Simulation summary

According to r²SCAN, Bi6IrO12 (R-3) has a density ρ of 9.44 g cm⁻³, an energy relative to competing phases of 16 meV per atom and an E_coh per atom of 4.04 eV per atom.
At the r²SCAN level, Al6Ag6Ca (Immm, No. 71) shows a density ρ of 6.18 g cm⁻³, an energy relative to competing phases of 12 meV per atom, an E_coh per atom of 3.30 eV per atom and a total density of states (TDOS) at E_F of 0.23 per eV per atom.
According to r²SCAN+rVV10, Ag2LiAsSe4 (I-42m, No. 121) has a density ρ of 5.04 g cm⁻³ and an E_coh per atom of 3.04 eV per atom.
According to GGA-PBEsol, La2ZnSnBi3 (P-4m2) has a density ρ of 8.91 g cm⁻³, an energy relative to competing phases of 57 meV per atom and a total density of states (TDOS) at E_F of 0.44 per eV per atom.